Calculations on an O vacancy (charge +1; the missing O was bonded to 2 In and 1 Ga; nearest metals In at 1.9 Å, In at 2.2 Å, Ga at 2.9 Å, Ga at 3.2 Å and Zn at 3.2 Å) in amorphous InGaZnO4 of low density (5.53 g/cm³) with HSE06 on r2SCAN geometries (remark: not checked against measurements; a learned potential made the glass; this form is never the stable one in HSE06) yield a standard deviation σ of the entire In, Ga and H hyperfine pattern in ESR of 321.1 mT, a standard deviation of the complete electron paramagnetic resonance line shape from hyperfine coupling to all indium, gallium and hydrogen nuclei but the single largest contributor of 173.9 mT and a spin-density participation ratio normalised to a cell of about 170 atoms of 0.045.